Computed values

Compound & Space group & Theory & Remark & Energy of mixing from Ba2MgB2S6 and Sr2MgB2S6 in the C2/m structure [meV/atom] \\
\hline
B2 Ba1 Mg1 S6 Sr1 & Cm & DFT (r2SCAN) & doubtful: the cell and its end members may not have kept one structure & 2.819 \\